Simulation summary

TiV4Si3(101) slab (space group #140), thickness t = 10.6 Å
functional: LDA
DOS near EF (about ±0.2 eV): 0.888 states/eV per atom